| compound | symmetry | system | functional | remark | result | expt. |
|---|---|---|---|---|---|---|
| Ti2Zr4N3 | Cm | - | PET-OMAD-S (machine-learned potential) | without LO-TO splitting | maximum zone-center phonon frequency (no LO-TO splitting) 560 1/cm | - |
| K2PbBr4 | C2/m | - | rev-vdW-DF2 | doubtful: it relaxed to a cell whose proportions differ from the given one's by over 8% | transverse elastic wave velocity in the polycrystal 1.272 km s⁻¹; Debye temperature from elastic constants 128.3 K | - |
| CuGaGe2O6 | R3 | - | r²SCAN | - | DOS near EF (about ±0.2 eV) 0.438 states/eV per atom | - |
| Ba2InO3Br | P4/nmm | (001) plane strained biaxially by -2% | PET-OMat-S (machine-learned potential) | - | cell volume per atom 21.2 Å³/atom | - |
| Na3TiF7 | R3m | - | LDA | doubtful: it includes the strain energy of another functional's geometry | formation enthalpy -3.23 eV atom⁻¹ | - |
| Nb2Cu | P21/m | - | r²SCAN | - | DOS near EF (about ±0.2 eV) 0.785 states/eV per atom | - |
| CaMg5Ge2O2 | Imm2 | - | HSE | - | DOS near EF (about ±0.4 eV) 0.042 states/eV per atom; E_mix (ref. Ca3GeO and Mg3GeO, both Imma) 30.64 meV/atom | - |
| Cu2ZnI4 | I-42m | - | GGA-PBEsol | - | hole effective mass (harmonic mean over directions) 0.531 m₀; modulus of rigidity (Hill average) 12.87 GPa; Young's modulus (Voigt–Reuss–Hill average) 32.77 GPa; second-order elastic constant C11 34.40 GPa; second-order elastic constant C12 18.43 GPa | - |
| YScCuAg | P4mm | - | PET-MAD-S 1.6 (machine-learned potential) | - | second-order elastic constant C44 34.33 GPa; Poisson's ratio (Hill) 0.307; isotropic aggregate VP 4.303 km s⁻¹; transverse elastic wave velocity in the polycrystal 2.272 km s⁻¹; Debye temperature from elastic constants 276.9 K | - |
| LaCO3F | P-62m | +2.4% shear, axes [0001] and [11-20] | HISS+SOC | - | calculated direct gap Eg,dir 8.136 eV | - |
| rhombohedral perovskite lanthanum gallate | - | P = 15 GPa | HSE | - | calculated direct gap Eg,dir 6.334 eV | LaGaO3 (orthorhombic perovskite, Pnma) at ambient pressure: band gap 4.4 eV |
| stannite Cu2HgSnTe4 | - | - | GGA-PBEsol | - | calculated band-gap energy 0.00 eV | - |
| Sr3OS2 | P-3m1 | - | HSE | - | calculated direct gap Eg,dir 3.955 eV | - |
| Ba2Mg2SeS3 | Pmm2 | +2% uniaxial strain parallel to [001] | r2SCAN+D3(BJ)-ATM | without LO-TO splitting | maximum zone-center phonon frequency (no LO-TO splitting) 348 1/cm | - |
| AgCuIn2Se2Te2 | C2 | - | r²SCAN | - | cell volume per atom 29.1 Å³/atom | - |
| In4GaAlP2As4 | P1 | - | GGA-PBEsol | - | formation enthalpy -0.25 eV atom⁻¹ | - |
| Sn3TeSe5 | P3m1 | - | r2SCAN+D3(BJ) | - | lowest optical-branch frequency at the BZ center (negative for an imaginary mode) 17.29 1/cm | - |
| Bi3AsSe3Te3 | R3m | - | optPBE-vdW | - | hole effective mass (harmonic mean over directions) 0.244 m₀ | - |
| RbO | Immm | - | r²SCAN | - | cell volume per atom 22.2 Å³/atom | - |
| CaPt4Ag | F-43m | - | PET-MAD-S 1.6 (machine-learned potential) | - | lowest optical-branch frequency at the BZ center (negative for an imaginary mode) 64.23 1/cm | - |
| Pb2ZnO3 | Immm | - | LDA | - | formation enthalpy -1.18 eV atom⁻¹ | - |
| 4H-silicon carbide | - | - | HSE03 | - | calculated band-gap energy 2.94 eV | band gap 3.26 eV (4H, below 5 K) |
| Fe2AlSi2 | P-3m1 | - | MACE-MPA-0 (machine-learned potential) | - | second-order elastic constant C44 49.25 GPa; Poisson's ratio (Hill) 0.319; isotropic aggregate VP 7.352 km s⁻¹; transverse elastic wave velocity in the polycrystal 3.789 km s⁻¹; Debye temperature from elastic constants 543.5 K | - |
| Mg6ZnO7 | I4/mmm | - | HSEsol | - | calculated band-gap energy 4.65 eV | - |
| Ba2SrIn | P4mm | - | HSEsol+SOC | - | cell volume per atom 47.8 Å³/atom | - |
| In4P2AsSb | I-4 | - | r²SCAN | - | hole effective mass (harmonic mean over directions) 0.086 m₀ | - |
| PbMg4Te2Se3 | Cm | - | PET-MAD-S 1.6 (machine-learned potential) | without LO-TO splitting | maximum zone-center phonon frequency (no LO-TO splitting) 299 1/cm | - |
| WTiSe3Te | P3m1 | (0001) plane strained biaxially by -4.5% | r2SCAN+D3(BJ) | - | DOS near EF (about ±0.4 eV) 0.369 states/eV per atom; energy difference ΔE with respect to the unstrained lattice 46.35 meV/atom; avg. in-plane stress (+ = tension) -7.508 GPa | - |
| YMn2Cu | R3m | - | GGA-PBEsol | - | B0 124 GPa | - |
| Y2ZrAg3 | P-3m1 | on the lattice of Y2ZrRh3 | LDA | - | DOS near EF (about ±0.2 eV) 1.036 states/eV per atom | - |
| BaPt4Cd | F-43m | - | PET-OMat-S (machine-learned potential) | - | modulus of rigidity (Hill average) 36.58 GPa; Young's modulus (Voigt–Reuss–Hill average) 99.62 GPa; second-order elastic constant C11 162.6 GPa; second-order elastic constant C12 98.53 GPa; second-order elastic constant C44 39.97 GPa; Poisson's ratio (Hill) 0.361 | - |
| AgAuHgSiSeTe3 | P1 | - | HSE | - | cell volume per atom 29.9 Å³/atom | - |